r²SCAN ΔSCF on r²SCAN+rVV10 geometries gives an O atom (in C5HCuF6O2; bonded to C and Cu; one of 2 alike) of the adsorbed product of the step Si-H* + Cu(hfac)2 → Si-Cu(hfac)* + Hhfac on Si(100)-(2×1), with one H on each dimer atom (coverage 0.85 per nm²) (remark: not checked against measurements; the product may have lower forms) an initial-state contribution to the oxygen 1s chemical shift from oxygen with 2 bonded hydrogen neighbours in H2O vapour of 0.59 eV.

r²SCAN ΔSCF on r²SCAN+rVV10 geometries gives an O atom (in HO2; bonded to O, and to Si of the surface) of reacted O2 (turned into HO2 (with H from the slab, on Si)) on α-cristobalite SiO2(101) with 4.9 Si-H sites per nm² (surface coverage 0.61 nm⁻²) (remark: its lab check passed, but had no case like this; other products may be lower) an initial-state O 1s chemical shift referenced to the substrate signal of 1.19 eV.

r²SCAN ΔSCF on r²SCAN+rVV10 geometries gives an O atom (bonded to C, and to 3 La of the surface) of intact adsorbed Mo(CO)6 on bare hexagonal La2O3(0001) (coverage 0.83 per nm²) (remark: not checked against measurements; a bond of the surface opens) an initial-state part of the O 1s shift (relative to O bonded to C in gaseous hexacarbonylmolybdenum) of -2.83 eV.

r²SCAN ΔSCF on r²SCAN+rVV10 geometries gives a surface O atom (bonded to Mo of the adsorbate; accepting an H bond from O; 2.0 Å above the adsorbate-free surface's top heavy atom) beside reacted MoF6 (turned into F6MoO (with O from the slab, on Zn)) on hydroxylated wurtzite ZnO(10-10) with 3.0 terminal OH, 3.0 bridging OH and 3.0 H2O per nm² (surface coverage 0.75 nm⁻²) (remark: its lab check passed, but had no case like this; other products may be lower) an initial-state O 1s chemical shift referenced to the substrate signal of 0.91 eV.